1. Ag2BiCl6 (P42/mnm): r²SCAN+rVV10 cell volume per atom 25.9 Å3/atom
2. Cu₁₀ZnFe₄Sn₅S₂₀ (I4̄2m): DFT-r2SCAN net magnetic moment μ 0.00 μ_B/atom